Calculated properties

Rb3Fe2Cl9 [P63mc] was studied in r²SCAN+U+rVV10, where its ΔHf equals -1.63 eV atom⁻¹.